Simulation summary

At the LDA level, the P(As) defect (site 4 of 6) in AlAs6In5 (space group P1, triclinic) (1 in every 12 substituted) (remark: doubtful: it includes the strain energy of another functional's geometry) shows an energy of substitution of -0.03 eV.
According to PBE, the Cu(Mn) defect (next to 4 Ni and 8 Pd) in Mn2Ni3Pd3 (space group P-4m2, tetragonal) (1 in every 8 substituted) has an energy of substitution of 0.64 eV.
At the MACE-MPA-0 (machine-learned potential) level, Ru substituting for Co in Co2HfSi2 (space group I4/mmm) (1 in 10) shows an energy of substitution of 0.25 eV.
At the PET-OMat-S (machine-learned potential) level, Pd substituting for Li in ferroelectric LiTaO3 (space group R3c) (1 in 8) shows an energy of substitution of 5.19 eV.